Within LDA, Br2 Cl1 Cs3 (space group No. 164) is found to have a speed of sound (longitudinal, polycrystalline) of 2.836 km/s, a transverse elastic wave velocity in the polycrystal of 1.602 km/s and an elastic-constant Debye temperature T$_{D}$ of 163.8 K.